We ran DFT (r2SCAN) on tetragonal CuOPTh [P4/nmm] and found that its N(EF) including spin-orbit coupling is 0.03 per eV per atom. We ran r2SCAN+rVV10 on monoclinic Bi₃S₃Se [P2₁/m] and found that its N(EF) including spin-orbit coupling is 0.33 per eV per atom. When Cu2TiTe3 [C2/m] is calculated with DFT (r2SCAN), the N(EF) including spin-orbit coupling is 0.06 per eV per atom. We ran r2SCAN+rVV10 on L10 silver antimony telluride and found that its N(EF) including spin-orbit coupling is 0.35 per eV per atom. When 1T-niobium ditelluride is calculated with r2SCAN+rVV10, the N(EF) including spin-orbit coupling is 0.59 per eV per atom. We ran DFT (r2SCAN) on tetragonal O₄RuTa [I4₁md] and found that its N(EF) including spin-orbit coupling is 0.09 per eV per atom and its E_coh with spin-orbit coupling is 6.38 eV/atom. We ran DFT (r2SCAN) on hexagonal AuGaHf [P6̄m2] and found that its N(EF) including spin-orbit coupling is 0.29 per eV per atom. When tetragonal HfNTa [P4/nmm] is calculated with DFT (r2SCAN), the N(EF) including spin-orbit coupling is 0.45 per eV per atom and the E_coh with spin-orbit coupling is 7.34 eV/atom.